First-principles data

At the r2SCAN level, a Zn atom (bonded to 4 O; 3.41 Å from the defect) at an O vacancy holding two H (charge 0; as two H on metals; the missing O was bonded to 2 In, 1 Ga and 1 Zn; nearest metals Ga at 2.1 Å, In at 2.2 Å, Zn at 2.3 Å, In at 2.5 Å and Zn at 3.2 Å) in amorphous-phase InGaZnO$_4$ (remark: such values missed their lab check; a learned potential made the glass; the sign means little, as η is near 1) shows a ⁶⁷Zn quadrupolar coupling constant C_Q of -22.4 MHz and a quadrupolar asymmetry of 0.92.